Computed values

Crystal  Method  Remark  Reaction energy for separately adsorbed reactants and products [eV]
the reaction Mo(NH3)F2* → MoF2* + NH3* on Mo/N-terminated β-Mo2N(001)  rev-vdW-DF2  this method puts whole depositions too far uphill; the program warned about an electronic state  -0.03
decomposition of adsorbed CH$_{2}$CCC to adsorbed CH$_{2}$C and adsorbed C2 on Ni/Si-terminated NiSi(111)  optB88-vdW//rev-vdW-DF2  not checked against measurements  0.49